Within PBE0-D3(BJ)//ωB97X-D3(BJ), gaseous Pt(CO)3(py) (name: tricarbonyl(pyridine)platinum) (remark: not checked against measurements) is found to have a vertical IE of 8.07 eV, an adiabatic IP of 7.04 eV, an AEA (anion consists of loosely bound fragments) of 1.42 eV and an anion VDE (anion is a weakly bound complex of fragments) of 1.83 eV. gaseous GaH2(hmds) (name: (bis(trimethylsilyl)amido)dihydridogallium) was studied in B2GP-PLYP-D3(BJ)//ωB97X-D3(BJ), where its vertical IE equals 8.87 eV. Within r²SCAN-D4//ωB97X-D3(BJ), gaseous MoCl5(NiPr2) (name: pentachloro(diisopropylamido)molybdenum) (remark: not checked against measurements; this method's vertical and adiabatic electronic energies are in an impossible order, so at least one is poor) is found to have a vertical IE of 8.12 eV, an electron affinity (adiabatic) of 4.06 eV and a vertical detachment energy (VDE) of the anion of 3.88 eV. gaseous AsMe2(OSiMe3) (name: dimethyl(trimethylsiloxy)arsine) was studied in PBE0-D3(BJ)//ωB97X-D3(BJ) (remark: not checked against measurements), where its vertical IE equals 8.45 eV and its adiabatic IP equals 7.81 eV. Within ωB97M-V//ωB97X-D3(BJ), gaseous SeH(OSiMe3) (name: hydrido(trimethylsiloxo)selenium) (remark: not checked against measurements) is found to have a vertical IE of 8.84 eV, an adiabatic IP of 8.24 eV and an electron affinity (adiabatic) of 0.96 eV. gaseous B(iPr)3 (name: triisopropylborane) was studied in B2GP-PLYP-D3(BJ)//ωB97X-D3(BJ), where its vertical IE equals 9.42 eV and its adiabatic IP equals 8.58 eV. Within B2GP-PLYP-D3(BJ)//ωB97X-D3(BJ), gaseous WOCl4(thf) (name: tetrachlorooxo(tetrahydrofuran)tungsten) (remark: not checked against measurements) is found to have a vertical IE of 10.65 eV, an adiabatic IP of 9.47 eV, an EA (vertical) of 2.78 eV, an electron affinity (adiabatic) of 3.07 eV and a vertical detachment energy (VDE) of the anion of 3.24 eV. Within B2GP-PLYP-D3(BJ)//ωB97X-D3(BJ), gaseous Ge(MeCp)2 (name: bis(methylcyclopentadienyl)germanium) (remark: not checked against measurements) is found to have a vertical IE of 7.58 eV, an IP_ad (cation rearranges during geometry optimization) of 6.98 eV, an adiabatic electron affinity EA_ad (anion undergoes rearrangement) of 0.21 eV and a vertical detachment energy (VDE) of the structurally rearranged anion of 1.30 eV. Within ωB97M-V//ωB97X-D3(BJ), gaseous NbPhF4 (name: tetrafluoro(phenyl)niobium) (remark: not checked against measurements) is found to have a vertical IE of 9.67 eV, an adiabatic IP of 9.23 eV, an EA (vertical) of 1.36 eV, an electron affinity (adiabatic) of 1.96 eV and a vertical detachment energy (VDE) of the anion of 2.46 eV. Within CCSD(T)//ωB97X-D3(BJ), gaseous Mn(CO)4 (name: tetracarbonylmanganese) (remark: not checked against measurements; a large triples correction; a ground state's spin is unsure) is found to have a vertical IE of 7.51 eV. gaseous Co(CO)(NO)(CNMe) (name: carbonyl(methyl isocyanide)(nitrosyl)cobalt) was studied in CCSD(T)//ωB97X-D3(BJ), where its vertical IE equals 6.94 eV. gaseous Sc(OAc)3 (name: tris(acetato)scandium) was studied in r²SCAN-D4//ωB97X-D3(BJ) (remark: not checked against measurements), where its vertical IE equals 9.56 eV and its IP_ad (cation rearranges during geometry optimization) equals 9.41 eV. Within CCSD(T)//ωB97X-D3(BJ), gaseous BCl(NMe2)2 (name: chlorobis(dimethylamino)borane) is found to have a vertical IE of 8.23 eV. Within CCSD(T)//ωB97X-D3(BJ), gaseous NbEtCl4 (name: tetrachloro(ethyl)niobium) (remark: not checked against measurements) is found to have a vertical IE of 10.11 eV, an adiabatic IP of 8.76 eV, an EA (vertical) of 2.32 eV, an electron affinity (adiabatic) of 2.73 eV and a vertical detachment energy (VDE) of the anion of 2.96 eV. Within ωB97M-V//ωB97X-D3(BJ), gaseous PMe2(NiPr2) (name: (diisopropylamino)dimethylphosphine) (remark: not checked against measurements) is found to have a vertical IE of 7.77 eV and an adiabatic IP of 7.05 eV. gaseous Mn(OH)(CO)3 (name: tricarbonyl(hydroxo)manganese) was studied in CCSD(T)//ωB97X-D3(BJ) (remark: not checked against measurements), where its vertical IE equals 8.98 eV.